Simulation summary

Al3Co2Ti (space group P4/mmm) | r2SCAN | unit-cell parameter a: 2.810 Å | lattice constant c: 9.741 Å
InZr4C2Se (space group P-6m2), neutral antisite indium on the selenium sublattice (InSe), 32-site supercell | r2SCAN+SOC | density of states N(E) averaged over approximately EF ± 0.4 eV: 0.279 states/eV per atom
CdAg2SiTe4 (space group I-42m) | MACE-MPA-0+D3(BJ) (machine-learned potential) (remark: without LO-TO splitting) | highest optical phonon frequency at Γ: 326 1/cm
ZnYCsTe3 (space group Cmcm), arsenic-for-tellurium substitution (AsTe) (6-fold site), 1 of 18 replaced | r2SCAN | unit-cell parameter a: 4.354 Å | b: 17.20 Å | lattice constant c: 11.71 Å | avg. dopant–NN distance: 2.418 Å | relative variation of the volume per atom: -1.047 %
In2Cs2As2S, slab cut parallel to the (110) plane, ~12 Å thick, indexed on the ordered crystal's axes, outermost Cs replaced by Rb | HSE12 | calculated band-gap energy: 1.91 eV
ZnBe3Te3S (space group R3m) | r2SCAN | heat of formation: -0.59 eV atom⁻¹
MoWTa2 (space group P4/mmm) | PBEsol | density of states N(E) averaged over approximately EF ± 0.2 eV: 0.674 states/eV per atom | mean magnitude of the group velocity on the Fermi surface: 6.701 10⁵ m/s
La2Mg6Ge3 (space group P-62m) | PET-OMAD-S (machine-learned potential) | Voigt–Reuss–Hill shear modulus: 28.06 GPa | isotropic Young's modulus in the Voigt–Reuss–Hill (VRH) scheme: 71.23 GPa | c11: 84.15 GPa | c12: 32.44 GPa | c13: 35.57 GPa | c33: 88.21 GPa
Ag2SiSe3 (space group P21/c) | HSE06 | minimum nearest-neighbour distance: 2.242 Å
GaMg2SbN4 (space group Pmn21), cobalt-for-gallium substitution (CoGa), 1 of 4 replaced | PET-OMat-S (machine-learned potential) | ΔE_sub: 2.61 eV
CoPS (space group P21/c), (001) facet, t_film = 13.3 Å | r2SCAN | surface energy σ: 1.11 J m⁻²
VNbLi2Se4 (space group P-6m2), (11-20) facet, t_film = 6.8 Å | vdW-DF3-opt1 | calculated band-gap energy: 0.00 eV